| crystal | case | functional | remark | transition level above valence band of In0.5Ga0.5As (+3/+1) [eV] | transition level above valence band of In0.5Ga0.5As (+2/+1) [eV] | transition level above valence band of In0.5Ga0.5As (+1/0) [eV] |
|---|---|---|---|---|---|---|
| As on Ga's site with added H near the interface of Al2O3 on cation-terminated In0.5Ga0.5As(001) | 0.6 Å into the In0.5Ga0.5As from interface 1, the upper cation-terminated (001) face of In0.5Ga0.5As against Al2O3 | r2SCAN meta-GGA | one site in one model; one charge is only metastable; the passivant doesn't stay bonded at the defect; includes a wider rearrangement of the stack; the same calculation in HSE06 missed its lab check | -0.36 | -0.77 | 0.73 |